Pd4Se (space group P-42_1c) / DFT (r2SCAN) / atomic volume: 15.8 Å3/atom
In16Ge15RuTe48 (space group P31m) / r2SCAN+rVV10 / atomic volume: 31.8 Å3/atom
Zn16PoO15 (space group Cm) / B3LYP / atomic volume: 13.1 Å3/atom
Ag8BiGa7Te8S8 (space group P1) / HSEsol / atomic volume: 25.5 Å3/atom